DFT results

| Compound | System | Method | Remark | Ground-state Bader charge of O [e] | Final-state Bader charge of O, including the core-hole charge [e] | Gain in QTAIM electron population of the adsorbate due to the core hole (exaggerates the charge transfer) |
|---|---|---|---|---|---|---|
| SiO2 (amorphous, Si-CH3 coverage 4.1 nm⁻²) | O atom (in C2H4O; bonded to C, and to Si of the surface) of reacted MeCHO (turned into C3H7O (with CH3 from the slab, on Si)), coverage 0.69 per nm² | r2SCAN on r2SCAN+rVV10 geometries | one small patch, and a learned potential made the glass; other products may be lower | -1.40 | -0.79 | 0.34 |